Calculated properties

half-Heusler BiNiSc, tellurium at the bismuth position, 1 of 8 replaced | DFT-PBEsol | calculated maximum gap around the Fermi energy: 0.229 eV | calculated energy gap between occupied and unoccupied states: 0.000 eV
Ga₂ZrMg (P4/mmm), neutral nitrogen interstitial, cell size N_atoms = 32 | DFT-PBEsol | mean density of states in a window of roughly ±0.4 eV centred on EF: 0.343 states/eV per atom